DFT results

compound & case & functional & remark & stable charge with the Fermi level at the VBM of amorphous HfO2 [e] & stable charge with the Fermi level at the CBM of amorphous HfO2 [e] \\
\hline
interstitial H near the interface of amorphous HfO2 on amorphous SiO2 & 2.1 Å into the amorphous SiO2 from interface 1, bonded to 1 O at charge +1, bonded to 1 Hf + 1 Si at charge -1 & HISS & one site in one model; shallow levels aren't counted; its depth differs with its charge & 1 & -1 \\